Simulation summary

formula, space group, case, theory, remark, result
tetragonal (P42/nmc) Hf0.5Zr0.5O2 with Y on 3.12% of the cation sites and Ta on 3.12% of the cation sites, -, "stress-free, one quasi-random Hf15Zr15YTaO64 cell", LDA, not checked against measurements, orientationally averaged ε_∞ 5.40
(001)-oriented polar orthorhombic Hf₀.₅Zr₀.₅O₂ (space group Pca2_1) between short-circuited (110)-oriented molybdenum electrodes, -, "6 cation layers thick, ordered alloy, bcc Mo strained to match the film, abrupt interfaces, single domain, polarization referenced to cubic fluorite", PBEsol with a finer k-mesh on r²SCAN+rVV10 geometries, the same calculation in r2SCAN+rVV10 missed its lab check; the film is so thin that its interfaces distort its middle; includes any change in the interface's bonding, electron barrier change ΔΦ_n upon polarization switching (away from the electrode minus toward it) 0.14 eV
oxygen vacancy in 3:2:1 amorphous In-Ga-Zn oxide (In:Ga:Zn cation ratio), -, 174-atom model no. 6, HSE06 (relaxed in HSE06) + transition-state theory with r²SCAN prefactors, a learned potential made the glass; not checked against measurements, "activation energy E_a for diffusion of the defect with charge +2 between 100 and 400 °C 1.47 eV; base-10 logarithm of the diffusivity prefactor D_0 in cm²/s in the +2 charge state, 100–400 °C 0.7"
"zb-GaN:Ca,Ti with Ca on 12.5% and Ti on 12.5% of cation sites", -, "0 GPa, Ga₃₆Ca₆Ti₆N₄₈ quasirandom supercell, single configuration", r2SCAN, not checked against measurements; sensitive to the k-mesh or electronic state, E − E_wz 20.0 meV per formula unit
non-crystalline SiO₂ carrying 4.1 OH per nm² of surface, -, "O atom (in a molecule with no bond to the surface; bonded to H and S; donating an H bond to O) of intact adsorbed MeSO3H, coverage = 0.69/nm2", r²SCAN ΔSCF on r²SCAN+rVV10 geometries, "its lab check passed, but had no case like this; one small patch, and a learned potential made the glass; the surface is metastable, as it has a lower form", "O 1s core-level binding energy (CLBE, from the surface's pre-adsorption vacuum level, aligned to one measured peak) 539.14 eV; E_B(O 1s) − E_B(substrate O 1s) 0.94 eV; initial-state contribution to the O 1s core-level shift relative to the substrate peak 0.71 eV; O 1s XPS shift due to final-state effects, measured from the substrate's own peak 0.23 eV"
tungsten adatom on a free-standing trigonal-prismatic (2H) MoS₂ monolayer, -, -, HSE06, "the same atoms are lower as another defect; such sites, shapes and spins missed their lab check", total spin magnetisation (q = +2) 0.0 Bohr magnetons; nearest-neighbour W–S distance in charge state +2 2.26 Å; height of the W atom above the outermost atomic plane (q = +2) 0.18 Å; Q_B(W) at q = +2 1.12 e; nearest-neighbour W–S distance in charge state +1 2.28 Å; height of the W atom above the outermost atomic plane (q = +1) 0.14 Å
gas-phase electron-impact dissociative ionization C₂F₅CH₂OH + e⁻ → F⁺ + CF₃CFCH₂OH + 2e⁻, -, "parent molecule: 2,2,3,3,3-pentafluoro-1-propanol", PBE0-D3(BJ)//ωB97X-D3(BJ), -, thermochemical threshold at 0 K 22.29 eV
hexagonal wurtzite GaN having Zn on 18.8% of its cation sites and compensating vacancies on 6.25% of its N sites, -, "zero stress, single Ga₃₉Zn₉N₄₅ SQS, homogeneous polarization switching via the nonpolar h-BN-like phase", LDA, -, "spontaneous polarisation along c, taken as half the switched charge 122.0 μC/cm2"
gas-phase dissociation Ru(MeCp)(NH2) → Ru(NH2) + MeCp, -, -, r²SCAN-D4//ωB97X-D3(BJ), not checked against measurements, bond cleavage energy at 0 K 4.39 eV
bare Cu(111), -, "ordered monolayer of the phosphonic acid C8H19O3P (R-PO(OH)2 → RPO3* + H2, R = octyl), 3.64 molecules per nm², 1 per cell", optB88-vdW on rev-vdW-DF2 geometries, this kind of calculation missed its lab check; such changes were mostly too negative; noisy by about 0.05 eV, work function change upon coating -0.68 eV
RuHfSi, Ima2, "r2SCAN-relaxed structure, c < a < b", r2SCAN, -, "product of bulk resistivity and electron mean free path for current along a, with constant mean free path 14.3 ×10⁻¹⁶ Ω m²; b-axis ρ₀λ figure of merit in the constant-mean-free-path approximation 78.4 ×10⁻¹⁶ Ω m²; ρ₀λ product along c (constant mean free path approximation) 60.0 ×10⁻¹⁶ Ω m²; resistivity × mean free path (constant MFP, based on direction-averaged conductivity) 30.2 ×10⁻¹⁶ Ω m²"
a free-standing (111) film of 10 cation layers cut from monoclinic (P21/c) HfO2, -, bare, r²SCAN on r²SCAN+rVV10 geometries, not checked against measurements, surface energy (mean of both faces) 1.49 J/m²; total energy relative to the bulk m-phase (P21/c) 225.2 meV per cation; absolute value of the vacuum-level discontinuity across the film 0.00 eV
Si₀.₅Ge₀.₅(100)-2×1 capped with one Cl per dimer atom, -, "etch step (*Ge)GeCl3 → *GeCl + GeCl2(g) (GeCl2 leaving; once the site has reacted with 2 Cl2), initial bond lengths of one Ge at the site: Ge–Cl 2.17, 2.17 and 2.18 Å, Ge–Ge 2.57 Å, 1.22 nm² surface cell", transition-state theory on r²SCAN+rVV10, this method missed its lab check on barriers; a lower path may exist; includes the strain of a crowded layer; one random arrangement of the alloy, "log10 of the rate constant of the barrier-crossing step at 25 °C, with k in s⁻¹ 5.5; log10 of the rate constant of the barrier-crossing step at 250 °C, with k in s⁻¹ 8.8; log10 of the rate constant of the barrier-crossing step at 600 °C, with k in s⁻¹ 10.6"
an adlayer of CH3 on Si-terminated tetragonal WSi2(112), -, 1.24 nm² cell, optB88-vdW//rev-vdW-DF2, not checked against measurements; the surface itself rearranges; at best metastable in rev-vdW-DF2, "average chemisorption or physisorption energy per adsorbate at 11.3 per nm², negative if bound -1.80 eV"
bare Ru(0001) surface, -, "tricarbonyl(trimethylenemethane)ruthenium adsorbed on a full inhibitor layer of (dimethylamino)trimethylsilane (bound by SiMe3(NMe2) → SiC5H14N* + ½ H2; 1.9 per nm²), A = 1.57 nm², P = 10 Pa", transition-state theory on optB88-vdW//r²SCAN+rVV10, not checked against measurements; it binds more strongly between the inhibitors; with estimated vibrations, "log10 of the equilibrium fractional coverage of the molecular (non-dissociated) precursor state at 250 °C, ignoring its reactions -10.7"
9R Li, R-3m, r2SCAN structure, LAK + Boltzmann transport with a constant mean free path, the same calculation in r2SCAN missed its lab check, "ordinary low-field Hall coefficient R_H for B ∥ a at 295 K (negative for electrons) -1.08 ×10⁻¹⁰ m³/C; normal Hall coefficient at 295 K in a weak magnetic field parallel to c (negative for n-type conduction) -0.708 ×10⁻¹⁰ m³/C; ordinary R_H at 295 K (low-field limit, directional average, negative if electron-like) -0.955 ×10⁻¹⁰ m³/C"
rutile TiO2 with 2 Ga for Ti and 1 O vacancy in 8 formula units, -, "lowest arrangement found, (101) film clamped to the lattice of MoO2, space group P1, the ideal rutile cell's axes, single domain at 0 K and fixed strain", PBEsol, the same calculation in r2SCAN+rVV10 missed its lab check; for one orientation of the dopants; undoped rutile TiO2 comes out much too soft, static relative permittivity ε_r (lowest principal value) 47.6; middle eigenvalue of the static dielectric tensor 56.6; static dielectric constant κ along the highest-permittivity principal axis 107
OH⁻ formation via Mo atom loss upon electron attachment to gas-phase Mo(OH), -, -, CCSD(T)//ωB97X-D3(BJ), not checked against measurements, thermochemical threshold at 0 K 1.80 eV
"indium gallium oxide (amorphous, 1 In per 2 Ga)", -, "In atom (bonded to 6 O; 2.96 Å from the defect) at interstitial H (charge -1; as H on metal; nearest metals Ga at 1.5 Å, In at 3.0 Å, In at 3.0 Å, Ga at 3.1 Å and Ga at 3.2 Å)", r2SCAN, "such values missed their lab check, which had only other elements; a learned potential made the glass; usually not the lowest form at this charge", C_Q(¹¹⁵In) 203 MHz; asymmetry parameter η of the electric field gradient tensor 0.74
isolated slab with 6 metal-atom layers built from bulk antipolar Pbca ZrO₂ in the (100) orientation, -, "hkl in the 10.1 × 5.3 × 5.1 Å cell setting, 2 NH₃/27 Å² adsorbed on each face", HSE06 on r²SCAN+rVV10 geometries, this method missed its lab check; sensitive to the arrangement of H; the k-mesh can miss a band edge, bulk-referenced ionization potential (average of the two surfaces) 5.33 eV
one Ga atom on free-standing monolayer 1T-ZrS2 with one S vacancy in the upper face, -, where it lands from above, r²SCAN+rVV10, -, "Bader effective charge of Ga, positive for electron loss 0.31 e; nearest-neighbor Ga–S distance 2.60 Å; nearest-neighbor Ga–Zr distance 3.37 Å"
the gas-phase dissociation AsH2Et → AsHEt + H, -, -, r²SCAN-D4//ωB97X-D3(BJ), not checked against measurements, bond cleavage energy at 0 K 3.03 eV
"bare Si(100), with buckled dimers (p(2×2))", -, "surface Si atom (bonded to 3 Si, and to Zr of the adsorbate; 0.1 Å below the adsorbate-free surface's top heavy atom; one of 2 alike) beside intact adsorbed Zr(NMe2)4, coverage 0.85 per nm²", r²SCAN on r²SCAN+rVV10 geometries, -, ground-state QTAIM charge of Si -0.09 e; Bader charge of Si with the core hole (hole charge included) -1.30 e
4H-SiC, -, "Cl dopant on a C site adjacent to a C-on-Si antisite defect, 4H polytype, charge +3, Cs symmetry, local vibrational mode: the 2nd highest of 4", r2SCAN, may lie within the host's longitudinal optical band, harmonic wavenumber 994 cm-1; harmonic frequency with ¹³C substituted for ¹²C at the defect C atom 978 cm-1
amorphous In-Ga oxide (In:Ga = 1:1), -, "In atom (neighbours O at 2.05, 2.05, 2.12, 2.19 and 2.20 Å; nearest metal Ga at 3.13 Å; 2.35 Å from the defect) at an O vacancy (charge +1; the missing O was bonded to 1 In and 2 Ga; nearest metals Ga at 1.8 Å, Ga at 1.9 Å, In at 2.3 Å, In at 3.5 Å and Ga at 3.6 Å)", r2SCAN, a learned potential made the glass; this form is never the stable one in HSE06, s-projected atomic spin population (PAW sphere) -0.001 electrons; p component of the local spin magnetization in the PAW sphere 0.000 electrons; n_d↑ − n_d↓ in the atom's PAW sphere 0.002 electrons
CH₃C(CH₂)CH₃_ads → CH₃C(CH₂)CH₂_ads + H_ads step on the Ru/Si-terminated surface of CsCl-type RuSi(110), -, -, harmonic transition-state theory on r²SCAN+rVV10//rev-vdW-DF2, the same calculation in rev-vdW-DF2 missed its lab check on barriers, "log10 k_fwd (s⁻¹) at 200 °C 4.2; log10 k_fwd (s⁻¹) at 300 °C 5.6; log10 k_fwd (s⁻¹) at 400 °C 6.6; log10 of the site-normalized backward rate constant in s⁻¹ at unit coverages, 300 °C 5.8; log10 of the reaction probability per incident gas molecule at 300 °C -3.8"
free-standing rutile (P42/mnm) TiO₂(001) slab with 10 cation layers, -, "in-plane lattice: relaxed, reference area: as cut, surfaces: bare", one-shot HSE06 on r²SCAN+rVV10 orbitals and geometries, this method missed its lab check; the k-mesh can miss a band edge, bulk-referenced ionization potential (average of the two surfaces) 6.66 eV
a Si vacancy near the interface of SiO2 on 4H-SiC(11-20), -, 2.3 Å into the 4H-SiC from interface 1, HISS, one site in one model; the same calculation in HSE06 missed its lab check, defect level (-2/-3) above E_V of 4H-SiC 3.61 eV
reaction NbH3Cp2* → NbH3(cyclo[CCHCHCHCH])(Cp)* + H* on Si-terminated NbSi2(10-12), -, -, rev-vdW-DF2, this method puts whole depositions too far uphill, reaction energy for separately adsorbed reactants and products -0.82 eV
an isolated pair of neutral Sr and Pb atoms, -, "lowest electronic state found, relative to the separate atoms", scalar-relativistic Hartree-Fock, "not checked against measurements; lacks spin-orbit coupling, which matters here", interatomic potential at 1.8 Å 17.23 eV; interatomic potential at 2 Å 9.224 eV; interatomic potential at 2.2 Å 4.997 eV; interatomic potential at 2.4 Å 2.160 eV; interatomic potential at 2.6 Å 0.490 eV; interatomic potential at 2.8 Å -0.414 eV
gaseous Ta(NEtMe)⁻, -, "quartet, anion of: (ethylmethylamido)tantalum", ωB97X-D3(BJ), -, internuclear separation R(Ta–N) 2.014 Å
TiAl₃, I4/mmm, "W dopant on a Ti site, D0₂₂ phase", PBEsol + defect scattering theory, not checked against measurements, "Δρ_0,avg/c in the dilute limit 11.6 μΩ cm per at.%"